Within DFT (r2SCAN), Ca₂Y₂Pt₃ intermetallic (R3̄m) is found to have an average volume of calcium atoms by Bader partitioning of 15.3 Å³, an average volume of yttrium atoms by Bader partitioning of 15.5 Å³ and an average volume of platinum atoms by Bader partitioning of 34.7 Å³.